{"compound": "(001)-oriented HfZrMnRh surface", "space_group": "P4mm", "system": "terminated by Rh over Hf", "method": "r²SCAN", "workfunction [eV]": 3.91}
{"compound": "Zn₃Mn₃O₈", "space_group": "C2/m", "method": "r²SCAN", "net magnetic moment μ [μB/atom]": 0.79}
{"compound": "(100)-oriented W₇Mo surface", "space_group": "Im-3m", "system": "terminated by a half-occupied layer of W over W₃Mo", "method": "r²SCAN", "displacement of surface tungsten atoms away from the middle of the slab [Å]": -0.27}
{"compound": "FeOCl-type TiNBr", "system": "niobium-on-titanium substitution (NbTi)", "method": "HSE06", "remark": "further charges may be stable", "donor level (+1/0) above Ev [eV]": 1.59, "donor ionization energy (+1/0) [eV]": 0.01}
{"compound": "wurtzite GaN", "system": "carbon-magnesium pair (CGa–MgGa)", "method": "r²SCAN", "donor level (+1/0) above Ev [eV]": 0.41}
{"compound": "InNbO4", "space_group": "P2/c", "system": "(010) surface, ending in 2 O over In, from the bulk band edges", "method": "HSE06", "electron affinity (EA) [eV]": 3.11}
{"compound": "Mg3ZnS4", "space_group": "P-43m", "system": "Li on Zn's site, in the growth that favours it most", "method": "r2SCAN with HSE06 band edges", "midgap formation energy [eV]": 0.15}
{"compound": "triclinic Mg₂B₂O₅", "system": "interstitial hydrogen (Hᵢ)", "method": "HSE06", "transition level (+1/-1) above Ev [eV]": 4.31, "transition level (+1/-1) below Ec [eV]": 2.87}
{"compound": "(001)-oriented TaNb₃Ru₄ surface", "space_group": "P4/mmm", "system": "terminated by a half-occupied layer of Ru over Nb and, on the other side, terminated by a half-occupied layer of Ru over Nb, Ru and Ta", "method": "r²SCAN", "average surface energy [J m-2]": 2.61, "average isotropic surface stress (positive = tensile) [N/m]": 1.1}
{"compound": "(001)-oriented Fe₂AlGe surface", "space_group": "P4/mmm", "system": "terminated by a half-occupied layer of AlGe over 2 Fe", "method": "r²SCAN", "workfunction [eV]": 4.29}
{"compound": "(0001)-oriented 4Hb-TaSe₂ surface", "space_group": "P6₃/mmc", "system": "terminated by Se over Ta", "method": "r2SCAN+rVV10", "workfunction [eV]": 4.82}
{"compound": "(010)-oriented BiMg₂VO₆ surface", "space_group": "Cmcm", "system": "terminated by a half-occupied layer of O over BiMg₂", "method": "r²SCAN", "depth of empty surface states below the conduction band minimum [eV]": 1.75, "scalar surface stress ½ Tr f (positive if tensile) [N/m]": -0.7}
{"compound": "GdH2Br", "space_group": "R-3m", "method": "r2SCAN+rVV10", "ΔE_hull [meV per atom]": 0.0, "atomization energy per atom [eV/atom]": 3.85, "density [g cm⁻³]": 6.19}
{"compound": "UP2S7", "space_group": "Fddd", "system": "(111) surface, ending in half a plane of S over half a plane of S and S", "method": "r2SCAN+rVV10", "displacement of surface sulfur atoms away from the middle of the slab [Å]": -0.22}
{"compound": "Bi3TiO7", "space_group": "C2221", "system": "(110) surface, ending in O over O and O", "method": "r²SCAN", "workfunction [eV]": 5.16}
{"compound": "EuAl2", "space_group": "Fd-3m", "system": "(110) surface, ending in half a plane of Al over EuAl", "method": "r²SCAN", "scalar surface stress ½ Tr f (positive if tensile) [N/m]": 0.3}
{"compound": "orthorhombic CoSe₂", "system": "isolated Fe solute atom", "method": "r²SCAN", "remark": "it replaces Co", "ΔH_sol at saturation [eV]": 0.19, "misfit volume ΔV [Å³ per solute atom]": -2.7, "impurity magnetic moment [μ_B]": 0.1}
{"compound": "Ni11Ge2Se4", "space_group": "P4mm", "method": "r2SCAN+rVV10", "exfoliation energy normalised by in-plane area [meV/Å²]": 30.9, "energy cost per atom of exfoliating a layer [meV per atom]": 23, "monolayer DOS at EF [per eV per atom]": 0.45, "vacuum level difference between the two sides of the monolayer [eV]": 0.11, "M_tot (monolayer) [μB per formula unit]": 0.12}
{"compound": "monoclinic HfO2", "space_group": "P21/c", "system": "Ba on Hf's site next to Sc on Hf's site", "method": "r²SCAN", "E_bind (positive if bound) for Ba_Hf[-2] + Sc_Hf[-1] -> (Ba_Hf-Sc_Hf)[-3] [eV]": -0.20}
{"compound": "Sr₂GaTaO₆", "space_group": "I4/m", "system": "holmium-on-strontium substitution (HoSr)", "method": "r2SCAN with HSE06 band edges", "remark": "further charges may be stable", "ZPL (h⁺ capture at q = 0) [eV]": 4.68, "reorganisation energy λ for hole capture by a centre of charge 0 [eV]": 1.04, "mean energy of the phonons coupled to hole capture by a centre of charge 0 [meV]": 75, "lower limit of the Huang-Rhys parameter for hole capture at q = 0": 13.9, "classical barrier for nonradiative hole capture in charge state 0 [eV]": 3.16, "peak photon energy emitted if hole capture by the 0 charge state is radiative [eV]": 3.63}
{"compound": "Cu₂Fe₂Ge₄O₁₃", "space_group": "P2₁/m", "method": "r2SCAN+U", "ΔHf [eV/atom]": -1.63}
{"compound": "Pb₂PuI₆", "space_group": "C2/m", "method": "r2SCAN+rVV10", "electron affinity of an isolated layer [eV]": 3.38, "M_tot (monolayer) [μB per formula unit]": 6, "single-layer thickness (outermost atoms, center to center) [Å]": 3.74, "relaxation strain of the exfoliated layer [%]": 0.0, "d_interlayer (bulk) [Å]": 6.99, "distance of closest approach between atoms of different layers [Å]": 4.21}
{"compound": "cristobalite-like GeSe₂", "space_group": "I-42d", "system": "germanium interstitial (Geᵢ), under the most favorable growth conditions for the defect", "method": "r2SCAN+rVV10 with HSE06 band edges", "energy of formation for net charge +4 with the electron chemical potential at the VBM [eV]": 0.26, "energy of formation for net charge +3 with the electron chemical potential at the VBM [eV]": 0.25, "energy of formation for net charge +2 with the electron chemical potential at the VBM [eV]": -0.38, "energy of formation for net charge +1 with the electron chemical potential at the VBM [eV]": 0.97, "energy of formation for net charge 0 with the electron chemical potential at the VBM [eV]": 1.92, "energy of formation for net charge -1 with the electron chemical potential at the VBM [eV]": 3.72}
{"compound": "(001)-oriented WMo₃ surface", "space_group": "P4/mmm", "system": "terminated by a half-occupied layer of Mo over Mo and W", "method": "r²SCAN", "scalar surface stress ½ Tr f (positive if tensile) [N/m]": 4.2}